Computed values

| compound | symmetry | case | theory | remark | result |
|---|---|---|---|---|---|
| WMo3Te8 | P-6m2 | - | rev-vdW-DF2 | - | cell volume per atom 25.4 Å³ per atom |
| orthorhombic KNaAgI₃ | Pmm2, #25 | - | PBEsol | - | calculated density 4.009 g cm⁻³; nearest-neighbor distance averaged over all atoms 3.025 Å; unit cell dimension a 4.456 Å; b-axis lattice constant 4.464 Å; c-axis length 11.46 Å; mean Na-site bond distance (CN = 4) 3.038 Å |
| Ag12Sn3Sb | Pmm2 | +1% uniaxial strain along [100] | PET-OMat-S (machine-learned potential) | - | cell volume per atom 19.6 Å³ per atom |
| hexagonal TiWN₂ | P6̄m2, #187 | - | PW91 | - | density of states N(E) averaged over approximately EF ± 0.2 eV 0.467 states/eV per atom; Fermi-surface average of vF 2.450 10⁵ m/s |
| orthorhombic CoNi₂B₃ | Amm2, #38 | - | PBEsol | - | calculated band-gap energy 0.00 eV |
| InOBr | Pmmn | - | HSE06@PBE | - | calculated band-gap energy 3.05 eV |
| NbSi7C8 | P3m1 | - | WC | doubtful: it includes the strain energy of another functional's geometry | ΔEf -0.17 eV per atom |
| CaAl2 | Fd-3m | on the lattice of BaAl2 | PBEsol | - | calculated band-gap energy 0.00 eV |